NbW$_{3}$S$_{6}$Te$_{2}$ (space group Cm, no. 8), $\mathrm{v_{S}}^{0}$ (site 3 of 6), 24-site supercell by MS0 (remark: doubtful: the average over energy may be far from the value at the Fermi level itself, and can even change the other way) => DOS near E$_{F}$ (about ±0.4 eV) 0.165 states/eV per atom
MoCrPt$_{14}$ (space group P4/mmm, no. 123), $\mathrm{Cr_{Pt}}^{0}$ (site 1 of 5), 32-site supercell by r2SCAN meta-GGA => DOS near E$_{F}$ (about ±0.4 eV) 1.026 states/eV per atom, spin polarization ratio near the Fermi energy 20.02 %, net magnetic moment of the simulation cell (spin only) 8.9 μB, maximum local spin moment 3.306 μB